(11-20)-oriented Co4ZnGa3 surface (R-3m), 4.0 Å film by HISS -> spin polarization near the Fermi level 13.46 %, maximum local spin moment 1.954 Bohr magnetons
Ba5Ge2Bi (I4/mcm), neutral barium vacancy (V_Ba) (14-fold site), 32-atom cell, from the pure elements by DFT-r2SCAN -> formation energy E_f 0.50 eV
ordered Sn0.125Ge0.75Si0.125 (Cm), indium on the germanium site (In_Ge) (site 4 of 12), 1 in 36 by DFT-HSE06 -> D(E) averaged from about 0.4 eV below to about 0.4 eV above EF 0.082 states/eV per atom
Ba2CaS3 (Immm) by SCAN -> calculated E_gap 2.57 eV
Y4PtAl3 (Pmm2), neutral aluminum-on-platinum antisite defect (Al_Pt), 32-atom cell, from the pure elements by SevenNet-0 (machine-learned potential) -> formation energy E_f 1.58 eV
Mg2C3 (Pnnm), Na substituting for Mg, 1 in 16 by DFT-PBEsol (remark: doubtful: the moment doesn't fit the electron count, so bands are partly filled on this k-mesh) -> total spin moment ms of the cell 0.688 Bohr magnetons, maximum local spin moment 0.036 Bohr magnetons
Sr2N2I (C2/c) by r²SCAN-L -> D(E) averaged from about 0.4 eV below to about 0.4 eV above EF 0.425 states/eV per atom
La2AuGe (P21/m), neutral argon interstitial defect (Ar_i), 32-atom cell by DFT-r2SCAN -> largest host-atom relaxation distance 0.352 Å
(010)-oriented Mn2Co3Si surface (Cmmm), 11.9 Å film by DFT-PBEsol -> net magnetization 1.44 μB per atom
ordered Hf2.5Ti2.5Ge3 (Amm2), neutral oxygen interstitial defect (O_i), 32-atom cell, from the pure elements by SevenNet-l3i5 (machine-learned potential) -> formation energy E_f -5.34 eV
Au2Zn2Al (Cmc21) by optB88-vdW -> calculated E_gap 0.00 eV
CuInSnS4 thiospinel (Imma), cadmium on the indium site (Cd_In), 1 in 4 by DFT-r2SCAN -> unit-cell parameter a 7.387 Å, b 7.482 Å, unit-cell edge length c 10.55 Å, average distance from the dopant site to its 6 nearest neighbors 2.654 Å, relative variation of the volume per atom 0.080 %
Ni3GeSi2, (001) film, about 8 Å thick ({101} on the underlying tetragonal axes), with Co for the outermost Ni by DFT-r2SCAN -> D(E) averaged from about 0.2 eV below to about 0.2 eV above EF 0.451 states/eV per atom, spin polarization near the Fermi level -2.66 %, maximum local spin moment 1.203 Bohr magnetons
TiNi3Si8 (C2/m), arsenic on the silicon site (As_Si) (site 2 of 4), 1 in 24 by r²SCAN+SOC (remark: doubtful: it includes the strain energy of another functional's geometry) -> energy of substitution 0.89 eV
LiNiSO4F (P-1), Pb substituting for Li, 1 in 4 by r²SCAN+rVV10 -> calculated largest spacing between adjacent energy levels near the Fermi level 1.820 eV, calculated occupied-unoccupied gap 0.000 eV
TaIr (Pmma), manganese on the tantalum site (Mn_Ta) (site 2 of 2), 1 in 12 by DFT-PBEsol -> energy of substitution 0.65 eV
La3VAlS7 (P63) by DFT (LDA) (remark: not the ground state; doubtful: the moment doesn't fit the electron count, so bands are partly filled on this k-mesh) -> calculated largest spacing between adjacent energy levels near the Fermi level 0.339 eV, calculated occupied-unoccupied gap 0.000 eV
Hf2TiSnS8 (P3m1), neutral hydrogen interstitial defect (H_i), 36-atom cell, from the pure elements by r²SCAN+D3(BJ) -> formation energy E_f 0.94 eV
(110)-oriented Ca5AuZn4 surface (P4/mmm), 10.2 Å film by DFT-r2SCAN -> D(E) averaged from about 0.2 eV below to about 0.2 eV above EF 0.799 states/eV per atom
Hg2SnGeAs2P2 (C2) by DFT-PBEsol -> enthalpy of mixing ΔH_mix from the I-4 end members Hg2SnGeAs4 and Hg2SnGeP4 5.469 meV per atom
AsO2 (Pnma), free-standing 2D crystal, 1 layer by TASK -> ionization potential (IP) 9.17 eV
BaPt3Cu2 (P6/mmm), neutral hydrogen interstitial defect (H_i), 36-atom cell, from the pure elements by PET-MAD-S 1.6 (machine-learned potential) -> formation energy E_f 0.14 eV
Zr6FeAl2 (P-62m) by DFT-HSE06 -> D(E) averaged from about 0.4 eV below to about 0.4 eV above EF 0.800 states/eV per atom
(110)-oriented MgGa2 surface (I4/mmm), 4.3 Å film by DFT-r2SCAN -> average nearest-neighbor distance ⟨dNN⟩ 2.820 Å, z_max − z_min of the slab's atomic positions 2.269 Å, minimum interatomic distance 2.714 Å